DFT results

Compound	Case	Theory	Remark	Result
amorphous SiO2 with 4.1 OH per nm²	reaction OH* + EtOH → OEt* + H2O (EtOH = ethanol), 1.45 nm² cell	optB88-vdW//r²SCAN+rVV10	not checked against measurements; one patch of a glass that a learned potential made; the slab has a lower form	overall reaction energy, separated reactants to separated products -0.21 eV
non-crystalline InGaZnO4	In atom (bonded to 6 O at 2.09 to 2.34 Å), defect-free, quenched sample 6	r2SCAN	such values missed their lab check, which had only other elements; a learned potential made the glass	¹¹⁵In C_Q -182 MHz; η (EFG) 0.56
Co solute at the (10-11)[1-210] STGB in hcp Ru	substituting for Ru, 1.52 solute atoms per nm²	PBEsol + Landauer transport	the same calculation in r2SCAN missed its lab check on pure metals' clean boundaries; the functionals differ widely on the added resistance; what a magnetic solute adds depends strongly on the functional; the functionals differ on the solute's moment; may not be converged; its magnetic state is unsure	RA of the spin-up channel alone 0.607 fΩ m²; specific resistance of the spin-down channel 0.607 fΩ m²
amorphous HfO2 with 6.7 OH/nm²	reaction O-[C5H13O2Si]* + Hf(OtBu)4 → O-Hf(OtBu)3* + [C5H13O2Si]OtBu* (Hf(OtBu)4 = tetrakis(tert-butoxo)hafnium) at a full inhibitor layer of trimethoxy(propyl)silane (bound by Si(nPr)(OMe)3 + H* → SiC5H13O2* + CH4O; 2.5 per nm²), 1.19 nm² cell, gas at 10 Pa	transition-state theory on r²SCAN+rVV10	not checked against measurements; a higher saddle may lie on the way; an unconfirmed saddle; crowded by its periodic images; one patch of a glass that a learned potential made; other bonds change too; the product can fall back, so it assumes a further step that takes 1 s; with estimated vibrations	log10 of the net rate per site in s⁻¹ at 150 °C, for this reaction in the absence of competing ones -34.3; log10 of the net rate per site in s⁻¹ at 250 °C, for this reaction in the absence of competing ones -31.5; log10 of the net rate per site in s⁻¹ at 350 °C, for this reaction in the absence of competing ones -29.9